DFT results

Calculations on Fe on the Al site in alpha-Al2O3 (charge -1, spin 2, about C1 symmetry, nucleus: Al with 6 O at 1.86 to 1.98 Å, 3.43 Å from the atom with the most spin) with DD-PBE0 on HSE06 geometries (remark: the isotropic part lacks core polarization) yield an a_iso(²⁷Al) of 1.73 MHz and a ²⁷Al anisotropic hyperfine constant b (A∥ = a + 2b) of 0.59 MHz.